Crystal	Case	Theory	Remark	Result
amorphous InGaZnO4	Zn atom (bonded to 5 O; 2.29 Å from the defect) at interstitial H (charge +1; as a hydroxyl; nearest metals Zn at 2.3 Å, Ga at 2.5 Å, Zn at 2.6 Å, Ga at 2.7 Å and Zn at 3.4 Å)	LAK on r²SCAN geometries	such values missed their lab check; a learned potential made the glass	C_Q (e²qQ/h) of ⁶⁷Zn 14.3 MHz
amorphous In-Ga-Zn-O (In:Ga:Zn = 1:3:2)	Zn atom (bonded to 4 O; 3.17 Å from the defect) at an O vacancy holding one H (charge -1; as H on metal; the missing O was bonded to 2 In, 1 Ga and 1 Zn; nearest metals In at 2.0 Å, In at 2.2 Å, Ga at 2.2 Å, Zn at 2.3 Å and Ga at 3.5 Å)	r2SCAN meta-GGA	such values missed their lab check; a learned potential made the glass; metals trap two of the electrons, and in HSE06 such forms are almost never as stable as charge +1	C_Q (e²qQ/h) of ⁶⁷Zn 23.6 MHz; asymmetry η_Q of the quadrupole coupling tensor 0.66
amorphous In-Zn oxide (In:Zn = 1:3)	Zn atom (bonded to 4 O; 3.83 Å from the defect) at interstitial H (charge +1; as a hydroxyl; nearest metals Zn at 2.5 Å, Zn at 2.5 Å, Zn at 2.6 Å, Zn at 2.6 Å and Zn at 2.6 Å)	HSE06 on r²SCAN geometries	such values missed their lab check; a learned potential made the glass; includes a lasting rearrangement of the glass	C_Q (e²qQ/h) of ⁶⁷Zn 14.3 MHz
amorphous In-Ga-Zn oxide (In:Ga:Zn = 10:1:1)	Zn atom (bonded to 5 O at 2.00 to 2.34 Å), defect-free, quenched sample 3	r2SCAN meta-GGA	such values missed their lab check; a learned potential made the glass	C_Q (e²qQ/h) of ⁶⁷Zn -8.2 MHz; asymmetry η_Q of the quadrupole coupling tensor 0.62